Calculated properties

r2SCAN+rVV10 gives MgZnTe2 (R3m) an elastic shear modulus of 17 GPa and an elastic modulus (E) of 46 GPa.